First-principles data

Ga3PAsSb [#6], tin on the gallium site (site 6 of 6), 1 of 12 replaced; r²SCAN; calculated largest energy gap near the Fermi level: 0.212 eV; calculated energy separation between the highest filled and lowest empty states: 0.000 eV
HfTiSb [P4/nmm]; TM; electronic density of states near the Fermi level (within about 0.4 eV): 0.647 states/eV per atom
SrHf14Si9 [Cm], close pair; r²SCAN; lattice parameter a: 13.67 angstrom; unit cell dimension b: 13.74 angstrom; lattice parameter c: 9.663 angstrom; minimum distance between the two strontium atoms: 3.081 angstrom
(11-20) La2AgSi3 surface [#187], t_film = 6.3 Å; HSE06 (remark: doubtful: it includes the strain energy of another functional's geometry); specific surface energy: 1.09 J/m2
(11-20) HfZr2S6 surface [#164], t_film = 7.0 Å; PBEsol; ionization energy: 5.58 eV
Sr2LuBiO6 [R-3], W substituting for Bi, 1 in 4; HSE06; calculated largest energy gap near the Fermi level: 3.104 eV; calculated energy separation between the highest filled and lowest empty states: 0.000 eV
B-type scandium sesquioxide, platinum on the scandium site (site 3 of 3), 1 of 12 replaced; DD-RSH-CAM; calculated largest energy gap near the Fermi level: 3.908 eV; calculated energy separation between the highest filled and lowest empty states: 3.908 eV; M_tot per cell: 1 μ_B; largest atomic spin magnetic moment: 0.650 μ_B [experiment: undoped Sc2O3 (Ia-3): band gap 6.0 eV (approximate)]
ordered FeGa0.5Al0.5 [#225], neutral aluminum vacancy, 32-atom simulation cell; PBEsol+DMFT; largest local d moment surviving at long times in the paramagnet: 1.374 μ_B; max. d-shell μ_inst: 2.086 μ_B
Zr2ZnIn [I4/mmm], (100) surface, 4.3 Å film; PBEsol; electronic density of states near the Fermi level (within about 0.2 eV): 1.835 states/eV per atom
(110) Mg3IrAu2 surface [#123], t_film = 6.6 Å; MS0; work function Φ: 4.27 eV
Nb5Ag [#10]; PBEsol; electronic density of states near the Fermi level (within about 0.4 eV): 0.952 states/eV per atom
orthorhombic copper germanium selenide, tin on the germanium site, 1 of 5 replaced; r²SCAN; electronic density of states near the Fermi level (within about 0.4 eV): 0.161 states/eV per atom
ordered PtS0.5Se1.5 [#156], neutral hydrogen interstitial defect, 24-atom simulation cell; optB88-vdW; electronic density of states near the Fermi level (within about 0.4 eV): 0.211 states/eV per atom
Mn2GaB2 [#65]; PBEsol+DMFT; largest local d moment surviving at long times in the paramagnet: 0.572 μ_B; max. d-shell μ_inst: 1.938 μ_B; effective mass enhancement: 1.702
Ca4Al2N, (110) thin film, ~8 Å thick, indexed on the ordered crystal's axes, outermost Ca replaced by Ba; HSE06; electronic density of states near the Fermi level (within about 0.2 eV): 0.320 states/eV per atom
(11-20) Mg2YCu2Ge2 surface [#166], t_film = 6.3 Å; PBEsol (remark: doubtful: the cells may differ in a second way, such as a distortion that only some of them made, so their differences needn't come from the stated change); work function Φ: 4.22 eV
RuCo3 [#187]; r²SCAN+rVV10; electronic density of states near the Fermi level (within about 0.4 eV): 0.984 states/eV per atom; DOS spin polarization near EF: -31.15 %; largest atomic spin magnetic moment: 1.923 μ_B
(100) KAuTe2 surface [#127], t_film = 8.0 Å; HSE06; specific surface energy: 0.11 J/m2
ordered BaMg0.75Zn0.25 [#123], indium on the zinc site, 1 of 4 replaced; PET-MAD-S 1.6 (machine-learned potential); ΔE_sub: -0.88 eV
Rb2CuAuCl6 [I4/mmm]; r²SCAN; hole effective mass (harmonic mean over directions): 0.293 m0
TaFePt2 [#123], neutral platinum vacancy, 32-atom simulation cell; r²SCAN; electronic density of states near the Fermi level (within about 0.4 eV): 0.666 states/eV per atom; DOS spin polarization near EF: -6.30 %; M_tot per cell: 11.97 μ_B; largest atomic spin magnetic moment: 2.482 μ_B
LaRhPF [P4/nmm], (100) surface, 5.8 Å film; PBEsol; electronic density of states near the Fermi level (within about 0.2 eV): 0.501 states/eV per atom
PtPbAsO6 [#149], neutral lead self-interstitial, relative to the pure elements, supercell of 27 atoms; MS0 (remark: doubtful: it includes the strain energy of another functional's geometry); E_f: 1.23 eV
PdAu2In [I-4m2], (100) surface, 4.1 Å film; PET-OMAD-S (machine-learned potential); specific surface energy: 1.19 J/m2
Sn5Ge7 [P2], neutral Ge vacancy (site 1 of 4), 24-atom cell; HSEsol; electronic density of states near the Fermi level (within about 0.4 eV): 0.214 states/eV per atom
Au2InSn3 [#187], antimony on the tin site (site 4 of 4), 1 of 18 replaced; r²SCAN; lattice parameter a: 4.383 angstrom; lattice parameter c: 18.03 angstrom; average bond length at the dopant site (6 nearest neighbors): 2.917 angstrom; relative change in volume per atom: 0.059 %
(11-20) Sr2NiCu3Si2 surface [#156], t_film = 8.1 Å; PBEsol; specific surface energy: 1.19 J/m2
KNaTa2O6 [P4/mmm]; r²SCAN; me*: 0.42 m0
Hf2TiPtS8 [P2/m]; HSE06+D3; calculated band-gap energy: 1.37 eV
LaNiSi2 [R-3m]; PBEsol; volume per atom: 17.8 A^3/atom
Cs2RbGaF6 [Fm-3m], (110) surface, 9.7 Å film; rev-vdW-DF2; CBM depth below vacuum: 2.28 eV
TaWS2Se2 [#8], nanosheet, 3L; HSE06+D3(BJ) (remark: doubtful); work function Φ: 5.95 eV